First-principles data

Calculations on a (100)-oriented surface of ordered Sn0.5Ge0.5 (Pmm2, no. 25) (11.0 Å thick hydrogen-passivated film) with DFT-PBE yield a conduction band minimum below the vacuum level of 4.16 eV.
Calculations on the (100) surface of Ga2Al3P2As3 (Imm2) (4.0 Å film) with DFT-PBEsol yield a conduction band minimum below the vacuum level of 3.59 eV.
Calculations on a 2D slab of ordered Al0.5Ga0.5Se with PBE0@PBE (remark: doubtful) yield a conduction band minimum below the vacuum level of 3.07 eV.
Calculations on a (010)-oriented surface of ditantalum pentoxide (Cmmm, no. 65) (6.5 Å thick film) with DFT-PBE yield a conduction band minimum below the vacuum level of 3.84 eV. Measurements on Ta2O5 (phase not stated) find an electron affinity of 3.3 eV.
Calculations on a (100)-oriented surface of ordered In0.75Ga0.25Te (I-42m, no. 121) (12.4 Å thick film) with DFT-r2SCAN yield a conduction band minimum below the vacuum level of 4.68 eV.
With DFT-HSE06, we obtain for the (001) surface of SiSn (Pmma) (12.2 Å film, hydrogen-capped) a conduction band minimum below the vacuum level of 3.76 eV.
With HSE06@PBE, we obtain for the (100) surface of NbNO (I41md) (3.9 Å film) a conduction band minimum below the vacuum level of 4.24 eV.
Calculations on a (11-20)-oriented surface of hexagonal diyttrium dioxide sulfide (7.5 Å thick film) with vdW-DF-cx yield a conduction band minimum below the vacuum level of 1.79 eV.
Calculations on a 2D slab of germanium(II) sulfide with PBEsol+D3 yield a conduction band minimum below the vacuum level of 3.49 eV.
Calculations on a (11-20)-oriented surface of 9R-zinc monosulfide (3.8 Å thick film) with DFT-r2SCAN yield a conduction band minimum below the vacuum level of 3.01 eV. In the lab, ZnS (zincblende, F-43m) shows an electron affinity of 3.9 eV.
Calculations on a (100)-oriented surface of ordered Cd0.8Hg0.2Te (Imm2, no. 44) (6.9 Å thick film) with DFT-PBE yield a conduction band minimum below the vacuum level of 3.68 eV.
With DFT-PBE, we obtain for a (11-20) film of Al2CTe (about 7 Å thick (on the ordered crystal's own axes), with S for the outermost Te) a conduction band minimum below the vacuum level of 4.02 eV.